Within r2SCAN+rVV10, the Ta(110)/Ta₂C(0001) interface is found to have a W_sep of 5.80 J/m2, a W_adh (upper limit 2 × metal surface energy) of 5.72 J/m2, a wetting angle of 0 deg and an interlayer distance at the interface of 2.43 Å. Within r2SCAN+rVV10 with HSE06 band edges, the orthorhombic PbZrO₃(100)/cubic SrTiO₃(100) heterojunction is found to have a valence band offset ΔEv (positive if lower in the substrate) of 1.14 eV and a conduction band offset ΔEc (positive if lower in the substrate) of 1.34 eV. Within r2SCAN+rVV10, a film of η′-Cu₆Sn₅(100) on cubic HfO₂(110) (remark: this method failed a lab check: work of separation) is found to have a W_sep of 0.886 J/m2. Within r2SCAN+rVV10 with HSE06 band edges, Fm-3m RbCl(110) on R-3m NaTmS2(10-14) (remark: 4f levels left out) is found to have a valence band offset ΔEv (positive if lower in the substrate) of -2.53 eV and a conduction band offset ΔEc (positive if lower in the substrate) of 0.599 eV. a film of fcc Au(100) on cubic Cu₃TaSe₄(100) was studied in r2SCAN+rVV10, where its closest atomic contact across the interface equals 2.60 Å. Within DFT-r2SCAN, Al₂Co₃Fe [P-3m1] is found to have a mean atomic volume of 11 Å³ per atom. the trirutile Bi₂MgO₆(100)/tetragonal SnO₂(100) heterojunction was studied in r2SCAN+rVV10 with HSE06 band edges, where its valence band offset ΔEv (positive if lower in the substrate) equals -0.0394 eV and its conduction band offset ΔEc (positive if lower in the substrate) equals -1.82 eV. Within r2SCAN+rVV10, Pnma Ni2Si(101) on Pnma BaI2(001) is found to have a closest atomic contact across the interface of 2.47 Å and a dipole potential step across the interface of 1.37 eV. a film of cubic GeTe(100) on cubic AlP(100), fit 2 was studied in r2SCAN+rVV10, where its W_sep equals 0.937 J/m2, its closest atomic contact across the interface equals 2.32 Å and its dipole potential step across the interface equals -0.530 eV. Within r2SCAN+rVV10, a film of monoclinic Gd₃BiO₃(100) on PbFCl-type NdOCl(001) is found to have a W_sep of 0.615 J/m2, a closest atomic contact across the interface of 2.86 Å and a dipole potential step across the interface of -0.0646 eV. Within r2SCAN+rVV10 with HSE06 band edges, the A-type Nd₂O₃(0001)/trigonal Er₂O₂Se(0001) heterojunction (remark: 4f levels left out) is found to have a valence band offset ΔEv (positive if lower in the substrate) of -2.44 eV and a conduction band offset ΔEc (positive if lower in the substrate) of -0.146 eV. Fm-3m PbTe(100) on Pmc21 ScAlN2(010) [wurtzite (10-10)] was studied in r2SCAN+rVV10 with HSE06 band edges, where its valence band offset ΔEv (positive if lower in the substrate) equals 1.10 eV and its conduction band offset ΔEc (positive if lower in the substrate) equals -2.72 eV. Within r2SCAN+rVV10, a film of 1T'-MoTe₂(001) on tetragonal HfH₂(101) is found to have a W_sep of 0.888 J/m2, a closest atomic contact across the interface of 2.50 Å and a Φ(film) − Φ(substrate) of 0.972 eV. the rock-salt LiI(110)/cubic InP(110) heterojunction, fit 2 was studied in r2SCAN+rVV10 with HSE06 band edges, where its valence band offset ΔEv (positive if lower in the substrate) equals -1.04 eV and its conduction band offset ΔEc (positive if lower in the substrate) equals 2.54 eV. the Re(0001)/Y₂SiO₅(−111) interface was studied in r2SCAN+rVV10 with HSE06 band edges, where its Ec − EF at the interface equals 3.00 eV. Within r2SCAN+rVV10, bilayer BaPSe₃ (remark: this method failed a lab check: work of separation) is found to have a work of separation W_sep of 0.332 J/m2.